Computed values

Formula; Space group; Theory; Calculated electronic band gap [eV]
VZrAt6; P-31m; r2SCAN+rVV10; 1.14